Formula; Space group; Theory; Result
Sc4HfZr3; Pmn21; r²SCAN; ρλ along the worst axis 20.8 ×10⁻¹⁶ Ω m²
SrAl2Sn2; I4/mmm, #139; r²SCAN; "Im ε_inter at ħω = 3 eV 26; Im ε_inter at ħω = 5 eV 4.3"
Ni4CuZn5; P4/mmm, #123; r²SCAN; "Im ε_inter at ħω = 3 eV 7.8; Im ε_inter at ħω = 5 eV 7.2"
Bi4CrS7; C2/m, #12; r²SCAN; "Cr–S nearest-neighbor distance 2.41 Å; Bi–S nearest-neighbor distance 2.62 Å"
Ba2PN3; Cmcm, #63; r²SCAN; computed Eg 1.87 eV
Ba3Mg2Ag2Au4; P-3m1; r²SCAN; "real part of the relative permittivity at 633 nm -8.1; ε2 at 633 nm 17"
Zr5Te4; I4/m, #87; r²SCAN; "ωp 2.46 eV; root-mean-square Fermi velocity 3.00 ×10⁵ m/s; ρ0 × λ 25.7 ×10⁻¹⁶ Ω m²; minimum plasma frequency 2.37 eV; maximum Drude plasma frequency 2.50 eV; resistivity × MFP along the best axis 25.0 ×10⁻¹⁶ Ω m²"
FeCu2; I4/mmm; r²SCAN; "wavelength of the reflectance dip 460 nm; reflectance R(λ_dip) 46 %"
SrMn(PO4)2; C2/m; r2SCAN+U shifted to the HSE06 gap; "refractive index at 589 nm in a direction 34° from the a axis 1.92; 589 nm refractive index along an indicatrix axis inclined at 7° to b 1.98; principal index of refraction at λ = 589 nm with vibration direction 31° from c 1.99"
Sr2RhIr; Amm2, #38; r²SCAN; DOS(EF) 0.48 per eV per atom
TlCdTeBr; P3m1; r2SCAN+rVV10; volume 35.6 Å³/atom
Y3Co2B2N3; I4/mmm, #139; r²SCAN; "average Bader charge of Y 1.94 e; average Bader charge of Co -0.18 e; average Bader charge of B 0.34 e; average Bader charge of N -2.05 e"
Ti3VMo; C2/m, #12; r²SCAN; "Mo quadrupolar coupling magnitude 3.25 MHz; highest-frequency Mo NQR line 0.921 MHz"
CsCoAmS3; Cmcm; r2SCAN+rVV10; "avg. Bader vol. (Cs) 36.6 Å3; avg. Bader vol. (Co) 12.9 Å3; avg. Bader vol. (Am) 19.2 Å3; avg. Bader vol. (S) 30.4 Å3"
Tl3LaY2Te6; C2/m, #12; HSE06; computed Eg 1.11 eV
AsSeS; C2/m, #12; r2SCAN+rVV10; "Vzz(S) 19.3 ×10²¹ V/m²; EFG asymmetry parameter η at the S site 0.36; S quadrupolar coupling magnitude 32.4 MHz; highest-frequency S NQR line 16.5 MHz"
Na6P4O10·4H2O; P-1, #2; r²SCAN; "valence-band hole effective mass at an angle of 2° to c 2.6 mₑ; effective hole mass 17° away from the [110] direction 13 mₑ"
Cr2XeF10; P-1, #2; r2SCAN+U+rVV10; electron effective mass me* along the a direction 48 mₑ
C17H16O3; P21, #4; r2SCAN+rVV10 shifted to the HSE06 gap; "refractive index n (λ → ∞) 1.87; high-frequency dielectric constant 3.51; refractive index n (λ = 589 nm) 2.00; Δn (long-wavelength limit) 0.517; birefringence at 589 nm 0.693; νd 6.9"
CuHgInTe3; Cm, #8; r2SCAN+rVV10; elastic tensor component C46 -5.9 GPa
RbTl5Br6; C2/m, #12; r2SCAN+rVV10; "occupation n_4p per Rb atom 6.0; centroid of the occupied Rb 4p PDOS (E_VBM = 0) -9.90 eV; occupation n_6s per Tl atom 2.0; centroid of the occupied Tl 6s PDOS (E_VBM = 0) -3.74 eV; occupation n_6p per Tl atom 0.8; occupation n_4p per Br atom 5.4"
AgTe2Cl; P21/c, #14; r2SCAN+rVV10; formation energy -0.34 eV per atom
U2Ni3CuSi4; P-4m2, #115; r²SCAN; ρλ along the worst axis 40.5 ×10⁻¹⁶ Ω m²
Na5MnZr2F15; Cmcm, #63; r2SCAN+U; "Pugh ratio (K/G) 2.02; longitudinal acoustic velocity 4.92 km/s; transverse elastic wave velocity vt 2.68 km/s; mean sound velocity vm 2.99 km/s; Debye temperature 379 K; minimum lattice thermal conductivity κ_min 1.0 W/m·K"
monoclinic EuO(OH); -; r²SCAN; computed Eg 0.25 eV
NaSn2(AsO4)3; R-3c, #167; r²SCAN; effective mass of electrons 0.36 mₑ
α-SmB3O6; -; r²SCAN; "me* (DOS) 6.3 mₑ; conduction band effective density of states Nc at 300 K 4e+20 cm^-3; energy separation to the next conduction band 0.29 eV; effective hole mass 2.3 mₑ; hole density-of-states effective mass 3.7 mₑ; valence band effective density of states Nv at 300 K 1.8e+20 cm^-3"
Rb2PbZn2Se4; C2/m, #12; r2SCAN+rVV10 shifted to the HSE06 gap; "computed absorption onset relative to the band gap 0.67 eV; direct-transition absorption onset at α = 10 × 10⁴ cm⁻¹ 3.40 eV; direct absorption coefficient at 589 nm 0.00 per μm; photovoltaic efficiency limit of a 0.5 μm film from direct optical transitions 7.3 %"
Fe2P2O7; P-1, #2; r2SCAN+U; average on-site plus induced spin moment μs per Fe 4 μB
YMgFe; C2/m, #12; r²SCAN; "ρλ along the worst axis 29.1 ×10⁻¹⁶ Ω m²; transport spin polarization Pt 27 %"
Cs3RbZn2Sn2; Pm, #6; r²SCAN; "E above hull 1 meV per atom; atomization energy per atom 1.78 eV per atom; theoretical density 4.12 g/cm^3; ΔHf (incl. SOC) -0.252 eV per atom"
Ni4GaP; Pmc21, #26; r²SCAN; "colour parameter L* 78; a* -1; CIELAB b* 1; C* 2"